Relaxed structures from a DFT study of interstitial Ga near the interface of amorphous Al2O3 on amorphous InGa3Zn2O8

They can include metastable forms and reference structures, such as a clean host or a free molecule. Learned potentials proposed many of the starting structures, and made any amorphous part.

A periodic cell (Al104Ga61In20O316Zn40, charge +1), relaxed in HSE06:
541
Lattice="11 11 0 -11 11 0 0 0 25.3497" pbc="T T T"
Ga -2.567 14.873 0.131
Ga -2.63 3.891 0.22
O -3.152 9.357 0.219
O 7.922 9.355 0.205
O 0.234 9.889 0.215
O 0.322 20.912 0.26
In 2.551 3.914 0.4
In 2.576 14.924 0.375
Zn 3.578 11.73 0.649
O -5.348 7.18 0.738
Zn -3.48 11.313 0.661
Zn 7.64 11.323 0.675
Zn -7.383 11.721 0.682
O 5.938 7.16 0.905
Ga -1.437 9.053 0.912
Ga -5.411 16.185 0.91
Ga -1.356 20.08 0.886
Ga 3.223 7.31 1.04
Ga 5.565 16.22 0.962
O -1.978 16.429 1.029
Ga 3.459 18.342 0.968
O -2.105 5.466 1.145
O 3.733 5.513 1.085
O 3.712 16.481 1.105
In -0.102 6.16 1.183
O 1.405 7.722 1.18
O -5.204 14.18 1.174
O 5.781 14.171 1.208
In 0.034 17.166 1.203
O 1.542 18.725 1.164
O -1.858 13.724 1.397
O -1.971 2.833 1.587
Zn 0.098 13.855 1.574
Zn -0.02 2.882 1.709
O 3.265 10.136 1.683
O 0.403 11.936 1.678
O -8.002 13.349 1.694
O 2.946 13.337 1.684
O 0.378 0.986 1.776
Zn 1.402 9.836 1.821
O -7.691 10.161 1.751
Zn -9.537 9.75 1.88
O -2.012 10.52 2.112
O 9.051 10.54 2.083
O 6.371 11.358 2.134
O -4.678 11.41 2.203
O -1.133 7.761 2.323
O 0.808 15.467 2.343
O -1.072 18.782 2.295
O 0.732 4.542 2.366
Ga 6.068 13.073 2.619
Ga -4.937 13.152 2.635
Zn -2.611 17.4 2.633
O -7.04 7.847 2.726
O 3.952 7.838 2.709
O -5.006 5.483 2.805
Zn -2.695 6.371 2.809
O -4.976 16.442 2.777
Ga 5.707 7.288 2.885
O -3.733 7.984 3.119
Ga -0.697 11.373 3.063
Zn -2.085 14.498 3.07
Ga 10.279 11.397 3.183
Zn -2.243 3.606 3.302
Ga -5.372 7.271 3.264
O 7.34 7.956 3.252
Ga 3.831 9.935 3.382
In -3.705 9.997 3.424
In 7.392 10.003 3.397
O 0.374 9.834 3.543
Ga -7.121 9.9 3.453
Ga -8.151 13.058 3.478
Ga 2.833 13.071 3.475
O 0.408 20.84 3.594
O 1.061 17.739 3.848
Ga -0.246 8.067 3.927
O 7.297 13.434 3.934
O 4.671 13.476 3.904
O -6.313 13.577 3.889
O -3.645 13.568 3.89
Ga -0.2 19.052 3.915
O 1.097 6.827 3.955
Zn 4.868 15.503 3.984
Zn -6.216 15.653 3.954
O -1.94 16.118 3.961
Ga 1.307 4.912 4.081
O 2.814 11.384 4.083
Ga 1.274 15.867 4.096
O 5.467 9.93 4.215
O -8.087 11.393 4.154
O -0.977 12.832 4.188
O -0.981 1.943 4.257
O -2.3 5.191 4.322
Zn 2.915 18.114 4.293
Zn 2.973 7.2 4.431
O -5.551 9.776 4.386
O 1.787 3.022 4.576
O 1.724 13.959 4.633
O 3.132 5.244 4.728
O 3.141 16.154 4.678
O 8.83 10.74 4.784
O -2.437 10.72 4.924
O -8.008 8.922 5.005
O -5.886 7.201 5.099
O 5.119 7.285 5.149
O 3.079 9.042 5.053
Zn -9.349 10.334 5.092
Zn 1.589 10.332 5.077
Ga -2.687 12.562 5.145
Ga 8.287 12.525 5.236
O -1 7.969 5.58
Ga 5.509 13.289 5.637
Ga -5.55 13.532 5.616
O -5.116 15.334 5.647
O -0.82 19 5.62
Ga 4.905 9.014 5.714
Zn -0.222 13.939 5.731
O 5.911 15.133 5.709
In -3.04 15.921 5.684
Zn -0.258 2.98 5.827
O 0.577 4.774 5.834
Ga -6.346 8.856 5.942
O 0.52 15.773 5.869
O 6.703 11.992 6.125
In -3.178 4.946 6.228
O -4.316 12.288 6.152
O -2.165 13.944 6.378
Zn 4.838 16.845 6.388
O -2.2 2.849 6.517
In 2.486 3.965 6.523
Zn 5.024 5.982 6.517
O 0.274 10.251 6.452
In 2.497 14.815 6.534
Zn -0.243 6.372 6.597
In -1.895 9.569 6.622
In 9.437 9.727 6.553
Zn -0.206 17.381 6.698
O 0.653 21.313 6.704
O 4.033 13.279 6.803
O -6.961 13.516 6.792
O 7.508 8.923 6.882
O -6.423 10.467 6.958
Ga -3.303 18.064 7.09
O -3.881 9.22 7.223
O 4.955 10.063 7.184
Ga -4.665 10.864 7.344
O 1 2.553 7.428
O -1.79 5.731 7.464
O 1.355 7.165 7.545
O 0.899 13.52 7.463
O -4.66 6.028 7.607
O 1.347 18.081 7.636
O -6.717 8.066 7.731
Ga 0.786 8.839 7.689
Zn 0.831 11.622 7.669
O 3.652 16.078 7.701
O 3.716 5.211 7.782
Ga 6.745 10.511 7.812
Zn -9.489 11.691 7.751
Ga 0.938 19.795 7.876
O 6.155 6.566 8.03
O 8.704 11.176 8.009
O -2.097 11.355 8.053
O -1.686 17.579 8.06
O 1.923 10.084 8.4
In -2.982 13.284 8.373
O -0.906 8.922 8.479
Ga -6.563 12.908 8.476
Ga 4.604 12.862 8.508
In 8.111 13.274 8.504
Ga -7.077 9.795 8.639
Ga 3.792 9.87 8.644
O -0.781 20.098 8.564
O -4.867 12.176 8.697
O 6.296 12.221 8.704
O -4.033 15.054 8.686
Zn 2.991 17.712 8.706
Zn 2.797 6.729 8.85
In -4.785 7.825 8.765
O -7.846 11.705 8.85
Ga 5.497 15.84 8.928
O -8.854 9.467 8.995
Ga -5.711 15.801 8.971
O -3.83 4.049 9.082
O 4.038 8.181 9.09
Ga 0.39 2.776 9.2
Ga 0.275 13.912 9.222
Zn -2.175 5.206 9.261
Zn -2.548 16.21 9.266
O 3.731 11.549 9.373
O -1.3 3.303 9.532
O -1.464 14.42 9.455
O 0.262 0.857 9.559
O -5.484 9.703 9.626
O 6.529 9.755 9.562
O 4.499 14.324 9.619
Ga 9.617 10.825 9.716
O 0.168 12.012 9.664
O -6.569 14.232 9.716
Ga -1.459 18.774 9.724
Ga -1.475 10.999 9.806
O 1.609 15.012 9.827
O 1.606 3.984 9.872
O -6.119 6.31 9.902
O -3.179 7.269 9.949
In 5.951 7.771 9.925
Ga -1.486 7.953 9.941
Zn 1.931 11.23 10.208
O -3.117 17.973 10.164
O 4.886 5.917 10.312
O -0.802 6.318 10.313
Zn -9.063 11.052 10.349
O 8.39 12.088 10.502
Zn -4.734 11.28 10.571
Zn 6.491 11.364 10.636
O -2.805 12.104 10.554
Ga 3.1 14.351 10.794
O -0.732 17.49 10.815
O 2.384 17.921 10.767
Ga 3.03 3.328 10.898
O 2.208 6.858 10.854
O -1.267 9.534 11
O -1.325 20.414 10.965
O 2.753 9.823 11.221
In 0.715 5.385 11.294
In 0.914 16.433 11.281
O -8.014 9.842 11.393
O -8.617 12.711 11.52
O 2.398 12.78 11.482
In -1.811 2.639 11.688
In -1.836 13.604 11.719
Ga 4.26 17.454 11.685
Zn -3.299 6.328 11.757
Ga 4.024 6.399 11.841
Zn -2.468 17.279 11.931
Ga 2.075 8.377 12.017
O 5.341 12.038 12.043
O -0.023 14.579 12.041
O 3.501 15.675 12.022
Ga 2.201 19.36 12.009
O -0.018 3.582 12.117
O -2.808 4.497 12.146
O 5.621 7.609 12.064
O -5.7 12.041 12.079
O 3.33 4.611 12.191
O -2.822 15.422 12.165
O -5.057 6.988 12.345
Zn 3.661 11.162 12.347
Zn -7.32 11.156 12.603
O -0.699 1.099 12.834
O -0.713 12.07 12.828
Ga 1.076 12.498 12.81
Ga -1.201 20.072 12.774
Ga 1.079 1.506 12.859
O -2.612 7.889 12.94
Ga -1.242 9.12 12.878
O 0.51 8.339 13.044
O 0.603 19.317 13.014
O 3.45 18.503 13.091
O -2.603 18.847 13.057
O 3.239 7.479 13.168
O 0.632 5.666 13.384
Ga 6.596 8.357 13.434
Ga -4.83 12.847 13.443
Ga 6.179 12.852 13.431
O 0.768 16.605 13.366
Ga -4.37 8.273 13.524
O 2.023 11.04 13.486
O -9.026 11.039 13.581
O -2.985 13.096 13.641
O 8.024 13.112 13.597
O -5.029 14.662 13.688
O 5.989 14.67 13.683
Al -3.176 4.102 13.831
Zn 4.092 4.095 13.835
O -4.51 10.067 13.811
O 6.587 10.139 13.793
Al 0.145 15.04 13.831
Zn 4.136 15.193 13.755
Al 0.143 4.066 13.897
Al -3.197 15.057 13.857
O 1.347 13.766 14.046
O 1.366 2.789 14.079
O 9.695 10.03 14.347
Al 0.748 18.056 14.296
Al 0.701 7.085 14.354
O -1.323 10.043 14.466
O -1.485 4.009 14.614
Ga -1.572 11.95 14.609
Ga 9.438 11.961 14.563
O -1.466 15.024 14.585
O -3.509 5.622 14.795
O -3.514 16.591 14.783
Al -7.26 7.518 14.907
Al 3.69 7.511 14.946
O 4.183 5.716 15.044
O 5.785 7.616 15.037
O 4.198 16.713 15.046
O -5.237 7.625 15.111
O 3.397 9.325 15.138
Al 2.048 10.49 15.137
O -7.631 9.315 15.17
Al -8.995 10.469 15.225
O -5.502 12.375 15.152
O 5.537 12.389 15.152
Al 6.502 10.882 15.346
O -0.682 18.268 15.257
O 2.047 6.817 15.418
O -0.694 7.308 15.369
Al -4.548 10.852 15.36
O 2.088 17.828 15.36
O 3.305 14.439 15.504
O 3.298 3.436 15.57
Al -5.121 5.803 15.638
Al -5.128 16.8 15.62
Al -2.236 17.498 15.719
Al -2.256 6.522 15.766
Al 1.504 13.514 15.824
Al -1.047 19.994 15.785
O -0.453 1.91 15.893
Al 1.473 2.509 15.857
O 0.821 4.29 15.909
Al 2.52 5.125 15.902
O -2.951 11.39 15.93
O 8.108 11.38 15.923
O -0.446 12.909 15.882
O 0.832 15.28 15.903
Al 2.539 16.129 15.869
Al -1.045 9.018 15.978
O 0.711 9.672 16.017
O -2.735 8.25 16.114
O -8.706 11.961 16.096
O 2.329 11.959 16.052
O -2.675 19.232 16.108
O 0.627 20.665 16.08
Al -6.199 13.706 16.215
Al 4.812 13.726 16.174
Al -1.157 3.571 16.396
Al -1.125 14.583 16.38
O 5.783 9.804 16.514
O -5.155 15.137 16.494
O 5.849 15.146 16.496
O -5.26 9.813 16.564
Al 6.647 8.229 16.71
Al -4.399 8.23 16.76
Al -6.922 9.367 16.813
Al 4.119 9.384 16.761
O -1.967 5.193 16.941
O -1.955 16.197 16.922
O -2.852 2.88 16.977
O -6.896 7.643 17.029
O 4.091 7.656 16.997
O -2.835 13.888 16.952
O -4.254 17.395 17.149
O -4.252 6.388 17.179
Al -3.628 4.431 17.372
Al -3.619 15.43 17.351
Al -2.962 12.232 17.489
Al 8.064 12.218 17.489
O 2.656 5.296 17.643
O 2.649 16.291 17.612
Al 1.21 9.64 17.746
O -8.113 10.195 17.676
O 2.969 10.212 17.676
O -6.64 12.94 17.695
O 4.391 12.964 17.669
O 1.609 2.586 17.804
O 1.628 13.569 17.773
Al 1.129 20.618 17.834
Al 2.771 12.041 17.917
Al -8.276 12.026 17.952
Al 2.922 6.982 18.146
O -0.736 9.139 18.071
Al 2.92 17.965 18.144
O -0.609 3.489 18.213
O 1.476 7.982 18.234
O -0.587 14.486 18.199
O 1.476 18.947 18.25
O -4.385 11.642 18.347
O 6.625 11.62 18.326
Al 1.27 15.344 18.34
O -0.684 20.13 18.291
Al 1.272 4.344 18.369
O 6.925 8.547 18.448
O -4.089 8.541 18.49
O -1.542 11.842 18.472
O 9.436 11.837 18.53
Al 0.02 12.817 18.532
Al -0.005 1.829 18.572
O 0.213 5.745 18.6
O -10.036 11.247 18.616
O 0.988 11.216 18.576
O 0.21 16.74 18.626
Al -1.448 5.078 18.95
Al -3.658 6.846 18.94
Al -0.159 7.453 18.949
Al -3.668 17.849 18.918
Al -1.447 16.071 18.957
Al -0.172 18.452 19
O -3.403 4.804 19.09
O -1.912 6.886 19.078
O -3.419 15.786 19.074
O -1.929 17.859 19.093
Al -5.802 12.553 19.229
Al 5.233 12.573 19.207
Al -1.44 10.274 19.32
Al -4.542 10.073 19.407
Al 6.48 10.074 19.369
Al 9.545 10.28 19.415
O -6.221 9.38 19.609
O 4.843 9.359 19.684
O -7.542 11.936 19.701
O 3.494 11.953 19.672
O 3.536 6.826 19.777
O 3.572 17.796 19.757
O 2.009 15.245 20.05
O 1.984 4.262 20.088
O -4.937 6.454 20.11
O 6.045 6.456 20.082
O -4.996 13.93 20.141
O 6.065 13.924 20.123
O -2.93 10.118 20.204
O 0.588 12.897 20.242
O 0.558 1.931 20.278
O 8.033 10.056 20.252
Al 1.105 11.145 20.461
Al -9.933 11.185 20.507
Al -4.771 15.715 20.511
Al 6.246 15.712 20.526
Al -6.007 7.853 20.59
O -8.849 9.746 20.597
O 2.238 9.743 20.612
O -5.204 11.469 20.625
O 5.809 11.483 20.622
O -1.124 4.713 20.672
O 0.285 7.512 20.667
Al 5.005 7.84 20.662
O -0.445 10.319 20.742
Al -7.167 10.451 20.681
Al 3.905 10.503 20.676
O -1.128 15.693 20.679
O 0.256 18.489 20.72
Al 3.027 5.523 20.827
Al 3.052 16.5 20.807
O -0.497 21.407 20.845
Al 1.453 14.022 21.216
Al 1.405 3.053 21.264
O 4.465 4.669 21.439
O 4.471 15.6 21.389
Al 0.127 5.843 21.517
Al 1.832 8.145 21.529
O -4.671 8.659 21.538
Al -4.36 12.822 21.467
Al 6.671 12.836 21.469
Al 0.163 16.8 21.538
Al 1.805 19.153 21.532
O 6.334 8.552 21.689
O 1.874 6.254 21.931
O 3.694 8.128 21.929
O -7.312 8.232 21.851
Al 7.702 9.545 21.918
Al -3.296 9.605 21.861
O -2.684 13.351 21.914
O 1.921 17.268 21.91
O -3.719 4.873 22.035
O 8.348 13.341 21.971
O -3.735 15.896 22.02
Al -2.024 4.228 22.149
Al -2.066 15.191 22.102
O 2.811 13.413 22.233
O -9.883 11.428 22.303
O 1.111 11.393 22.259
O -8.216 13.476 22.271
O 0.494 3.99 22.403
O 0.596 15.009 22.353
O -6.997 10.937 22.483
O 4.033 10.898 22.491
Al -0.282 10.173 22.554
Al 4.239 14.374 22.642
Al -0.271 21.199 22.626
O -1.138 6.043 22.747
O -1.818 9.065 22.688
Al -6.772 14.413 22.663
O -1.791 20.051 22.728
O -3.799 11.118 22.829
O -5.297 13.46 22.836
O 5.731 13.456 22.838
O -1.08 16.991 22.8
O 7.205 11.074 22.876
O 0.897 8.822 23.019
Al 2.591 11.793 23.024
O 0.924 19.845 23.04
Al -8.41 11.846 23.055
Al -4.35 5.756 23.441
O -5.906 6.415 23.425
Al -6.697 7.932 23.446
Al -2.456 12.398 23.419
Al 8.531 12.352 23.45
Al -4.317 16.777 23.447
Al -1.69 7.482 23.508
Al 4.293 7.921 23.543
Al -5.524 10.81 23.498
Al -1.615 18.46 23.529
Al 5.482 10.789 23.55
O 5.132 6.429 23.67
O -0.969 11.488 23.816
O -1.632 14.672 23.844
O -1.664 3.788 23.945
O 10.036 11.49 23.899
O -3.349 7.111 24.008
Al 0.126 14.963 24.006
O -3.288 18.106 24.003
Al 0.099 3.966 24.075
O -5.522 9.147 24.116
O 5.464 9.138 24.225
O -6.868 14.501 24.425
O 4.127 14.484 24.399
O -8.007 8.042 24.621
O 2.934 8.024 24.675
O 2.159 11.512 24.671
O -8.821 11.598 24.713
Al -5.214 13.584 24.743
O -4.309 4.57 24.827
Al 1.085 8.395 24.758
O -3.418 12.914 24.821
Al 5.78 13.597 24.76
O -4.252 15.554 24.796
Al 1.169 19.407 24.773
O -5.804 11.856 24.894
O 5.166 11.882 24.892
O 7.6 12.926 24.854
O 0.988 5.16 25.008
O -0.693 7.692 24.963
Al -4.349 8.181 25.039
Al 6.724 8.174 25.043
O 0.622 13.577 24.989
O 0.999 16.128 24.985
O -0.608 18.707 24.974
O 0.582 2.615 25.101
Al 0.435 11.742 25.134
Al 0.466 0.775 25.243
